Simulation summary

According to DFT-r2SCAN, hexagonal AlHf [P-6m2] (on the lattice of TiAl) (remark: without LO-TO splitting) has a maximum zone-center phonon frequency (no LO-TO splitting) of 382 cm-1.

According to MACE-MPA-0 (machine-learned potential), HfZr2SiO8 [I-4] (remark: without LO-TO splitting) has a maximum zone-center phonon frequency (no LO-TO splitting) of 773 cm-1.